First-principles data

HfO2 [Pca21], Ta on Hf's site next to interstitial H, charge -1, spin 1/2, about C1 symmetry, nucleus: O with 3 Hf at 2.08 to 2.45 Å, 1 H at 2.09 Å and 1 Ta at 2.20 Å, 2.2 Å from the atom with the most spin | PBEsol on HSE06 geometries (remark: the electron may be partly the host's own) | ¹⁷O isotropic hyperfine coupling constant 0.66 MHz | ¹⁷O anisotropic HFCC A_aniso (A∥ = A_iso + 2A_aniso) -4.26 MHz | ¹⁷O quadrupole coupling constant -1.61 MHz | spin-up minus spin-down electron count in the atom's Voronoi cell 0.045 electrons
hexagonal lanthanum oxide [P3̄m1], Al–N complex (Al_La–N_O), charge +2, spin 1/2, on the O site with 4 La at a mean 2.39 Å, about C1 symmetry, nucleus: O with 1 N at 1.37 Å and 5 La at 2.70 to 3.11 Å, 1.37 Å from the atom with the most spin | HSE06 hybrid DFT | ¹⁷O isotropic hyperfine coupling constant -26.0 MHz | ¹⁷O anisotropic HFCC A_aniso (A∥ = A_iso + 2A_aniso) -43.8 MHz | ¹⁷O quadrupole coupling constant -11.0 MHz | asymmetry of the EFG tensor 0.70 | spin-up minus spin-down electron count in the atom's Voronoi cell 0.250 electrons | PAW-sphere s spin population of the atom 0.005 electrons